HSE06 gives Sn substituting for Hf adjacent to Nb substituting for Hf in m-hafnium dioxide (charge -2, spin 1/2, about C1 symmetry, nucleus: Hf with 7 O at 2.05 to 2.23 Å, 3.39 Å from the atom with the most spin) (remark: hardly checked against measurements for such a metal; the isotropic part lacks core polarization) a ¹⁷⁷Hf isotropic hyperfine parameter a<sub>iso</sub> of 15.5 MHz and a ¹⁷⁷Hf anisotropic hyperfine parameter b (A∥ = a + 2b) of 0.33 MHz.